Calculated properties

bare MgO(100), F atom (bonded to Mg of the surface; one of 2 alike) of reacted NF3 (split into FN (on Mg and O) and 2 × F (on Mg)), coverage 0.71 per nm²; r²SCAN ΔSCF on r²SCAN+rVV10 geometries (remark: not checked against measurements; other products may be lower); ΔBE_initial(F 1s) vs. F bonded to N in NF3(g) -5.71 eV
bare Cu2O(111), F atom (in C2F3O2; bonded to C; one of 3 alike) of reacted CF3COOH (split into C2F3O2 (on Cu) and H (on O)), coverage 0.81 per nm²; r²SCAN ΔSCF on r²SCAN+rVV10 geometries (remark: not checked against measurements; another termination may be more stable; the surface is metastable, as it has a lower form; includes a rearrangement of the slab; other products may be lower); ΔBE_initial(F 1s) vs. F bonded to C in CF3COOH(g) -0.59 eV
hydroxyl-covered monoclinic ZrO2(-111) with a bridging OH density of 4.5 × 10¹⁴ cm⁻², F atom (bonded to Cl; accepting an H bond from O) of intact adsorbed ClF3, adsorption density 0.75 nm⁻²; r²SCAN ΔSCF on r²SCAN+rVV10 geometries (remark: not checked against measurements; at best metastable, as a reacted form is lower); initial-state part of the F 1s shift (relative to F bonded to Cl in gaseous ClF3, 1.71 Å from its heavy neighbour) -0.11 eV
clean bixbyite In2O3(111) surface, F atom (in F5Mo; bonded to Mo; one of 2 alike) of reacted MoF6 (split into F5MoO (with O from the slab, on In) and F (on In)), adsorption density 0.56 nm⁻²; r²SCAN ΔSCF on r²SCAN+rVV10 geometries (remark: not checked against measurements; other products may be lower); ΔBE_initial(F 1s) vs. F bonded to Mo in MoF6(g) -0.67 eV